First-principles data

| Compound | Space group | System | Functional | Remark | Electron affinity [eV] |
|---|---|---|---|---|---|
| trigonal Al2AsSb (11-20) | P3m1 | thickness t = 4.2 Å | LDA | - | 3.99 |
| Cd6Se5Te | P31m | (10-10) surface, 13.1 Å film | N12 | - | 4.14 |
| orthorhombic RbLiO (010) | Pnma | thickness t = 8.7 Å | GGA-PBEsol | - | 1.26 |
| orthorhombic Ba2HgSbBi (100) | Cmc21 | thickness t = 4.9 Å | WC | - | 1.66 |
| rhombohedral HgGa4P4Se (11-20) | R3m | thickness t = 7.8 Å | TM | - | 4.03 |
| MgTe | P42/mnm | (100) surface, 3.9 Å film | HSEsol | - | 2.76 |
| tetragonal Sr2AlBiO6 (100) | I4/m | thickness t = 8.3 Å | r²SCAN | - | 5.43 |
| monoclinic BiSO3F (001) | P21/m | thickness t = 12.9 Å | GGA-PBEsol | - | 3.70 |
| ScTiTaO6 | P42nm | (100) surface, 7.1 Å film | r²SCAN | - | 4.97 |
| MgHfN2 | R-3m | (10-10) surface, 3.7 Å film | HSE06 | - | 2.84 |
| hexagonal RbZnP (11-20) | P63/mmc | thickness t = 6.1 Å | HISS | - | 2.26 |
| monoclinic Zr2SSe2Te | Cm | ultrathin sheet, 2-layer slab | r2SCAN+D3(BJ) | doubtful | 5.15 |